cubic titanium cobalt iridium arsenide Ti4Co3IrAs4 in P-43m / LDA+U / onset energy of strong light absorption (abs. coeff. 10/μm): 1.953 eV / reflectance at 589 nm: 57.66 % / 589 nm refractive index: 7.082 / absorption index k at 589 nm: 1.262 / 193 nm refractive index: 1.850 / absorption index k at 193 nm: 2.611
tetragonal Zr5In2Pb intermetallic in I4/mmm / PET-OMat-S (machine-learned potential) / bulk modulus K: 89 GPa
trigonal tin hafnium molybdenum selenide SnHfMoSe6 in P3m1 / r2SCAN meta-GGA (remark: doubtful: it includes the strain energy of another functional's geometry) / formation energy: -0.75 eV atom⁻¹
orthorhombic barium calcium zirconium oxide BaCaZr2O6 in Amm2 / r2SCAN meta-GGA / computed direct band gap: 4.243 eV